## Ba3SrIn2Ta2O12 in Pn-3m, ion: H, by: interstitial, directions: 3
a learned potential (on structures that it relaxed and DFT didn't) results
E<sub>m</sub> (H_i, 3D, MLIP): 0.62 eV